With DFT-r2SCAN, we obtain for Ag2GeIn2O6 (space group #12) a formation enthalpy of -1.36 eV per atom.
With r2SCAN+D3(BJ), we obtain for a bromine dopant on a sulfur site (Br_S) (site 6 of 8) in molybdenum rhenium sulfide MoReS4 (space group #6) (1 in 16) a lattice constant a of 6.471 angstrom, a b-axis lattice constant of 3.110 angstrom, a lattice constant c of 11.31 angstrom, a mean dopant–neighbour distance over the 3 closest atoms of 2.617 angstrom and a change in cell volume per atom of 1.466 %.
With DFT-r2SCAN, we obtain for intermetallic Au8Ga3Sn2 (space group #12) a mean density of states in a window of roughly ±0.4 eV centred on E_F of 0.297 states/eV per atom.
Calculations on intermetallic SrAg2Zn (space group #160) with DFT-r2SCAN yield a cell volume per atom of 24.4 Å^3/atom.
Calculations on the strontium manganese oxide Sr3Mn2O7 (space group #139) with DFT-r2SCAN (remark: not the ground state) yield a largest atomic spin magnetic moment of 2.562 μ_B.
With DFT-PBEsol, we obtain for a silicon dopant on a germanium site (Si_Ge) (next to 6 Fe and 3 Mn) in manganese iron germanide MnFeGe (space group #157) (1 in 9) a mean density of states in a window of roughly ±0.4 eV centred on E_F of 0.837 states/eV per atom, a spin polarization near E_F of -4.69 %, a cell spin magnetic moment of 39.99 μ_B and a largest atomic spin magnetic moment of 2.907 μ_B.
Calculations on the (11-20) intermetallic Ti2In surface (space group #194) (4.7 Å film) with DFT-HSE06 (remark: doubtful: it includes the strain energy of another functional's geometry) yield a surface energy per unit area of 1.63 J m-2.
Calculations on the gold antimonide AuSb (space group #62) with DFT-r2SCAN (remark: doubtful) yield a formation enthalpy of -0.02 eV per atom.
With HISS, we obtain for intermetallic Rh2CuAl3 (space group #10) (remark: doubtful: the cells may differ in a second way, such as a distortion that only some of them made, so their differences needn't come from the stated change) a mean density of states in a window of roughly ±0.4 eV centred on E_F of 0.293 states/eV per atom.
Calculations on AgCu4Zn5 (space group P4/mmm) with r2SCAN+D3(BJ)-ATM yield a mean density of states in a window of roughly ±0.2 eV centred on E_F of 0.244 states/eV per atom.
With DFT-HSE06, we obtain for intermetallic MgYZn4 (space group #191) (remark: doubtful: it relaxed to a cell whose proportions differ from the given one's by over 8%) a mean density of states in a window of roughly ±0.4 eV centred on E_F of 0.363 states/eV per atom.
With N12, we obtain for Mg2CdHgSe4 (space group Cm) a bulk modulus of 47 GPa.
Calculations on Mg2S5TeZn4 (space group #8) with DFT-PBEsol yield a hole effective mass (harmonic mean over directions) of 0.366 mₑ.
Calculations on the (110) face of titanium carbide Ti6C5 (space group #12) (13.1 Å film) with DFT (LDA) (remark: doubtful: it includes the strain energy of another functional's geometry) yield a surface energy per unit area of 3.13 J m-2.
With N12-SX, we obtain for Cd4GeP7Sr6 (space group #12) (close pair) (remark: doubtful: it includes the strain energy of another functional's geometry) a pair binding energy (negative = bound) of -0.169 eV.
Calculations on the (001) intermetallic Mn2Pt6Ni surface (space group #69) (11.6 Å film) with DFT-PBEsol (remark: not the ground state) yield a mean density of states in a window of roughly ±0.2 eV centred on E_F of 1.078 states/eV per atom, a spin polarization near E_F of 33.67 % and a largest atomic spin magnetic moment of 3.837 μ_B.
With DFT-r2SCAN, we obtain for an arsenic dopant on a sulfur site (As_S) (4-fold site) in scandium manganese sulfide Sc2MnS4 (space group #12) (1 in 16) a computed maximum gap around the Fermi energy of 0.331 eV and a computed energy gap between occupied and unoccupied states of 0.000 eV.
With DFT-r2SCAN, we obtain for Bi substituting for Cd in Cu2CdSiS4 (space group I-42m) (1 in 5) a cell spin magnetic moment of 1 μ_B and a largest atomic spin magnetic moment of 0.318 μ_B.
Calculations on the hafnium zirconium niobium nitride Hf3Zr3NbN7 (space group #8) with DFT-r2SCAN yield a lattice constant a of 5.556 angstrom, a b-axis lattice constant of 3.207 angstrom and a lattice constant c of 18.41 angstrom.
Calculations on a neutral aluminum monovacancy (V_Al) (site 1 of 4) in Al7As5P2 (space group #119) (70-atom cell) with DFT-PBEsol (remark: doubtful: the moment doesn't fit the electron count, so bands are partly filled on this k-mesh) yield a cell spin magnetic moment of 2.75 μ_B and a largest atomic spin magnetic moment of 0.252 μ_B.
Calculations on the (110) intermetallic Ti2WRu surface (space group #123) (6.5 Å film) with DFT-HSE06 (remark: doubtful: it includes the strain energy of another functional's geometry) yield a surface energy per unit area of 3.03 J m-2.
Experiment gives bulk CdO (Fm-3m) a smallest direct gap of 2.3 eV (approximate). With DFT-r2SCAN, we obtain for the (0001) face of cadmium oxide (CdO) (space group #176) (7.4 Å film) a computed E_g^dir of 1.486 eV.
With r2SCAN+rVV10, we obtain for the (010) face of iron(II) tantalate (FeTa2O6) (space group #12) (7.5 Å film) a total magnetic moment per atom of 0.44 μB per atom.
With PET-MAD-S 1.6 (machine-learned potential), we obtain for C2In12NP3 (space group #1) a bulk modulus of 57 GPa.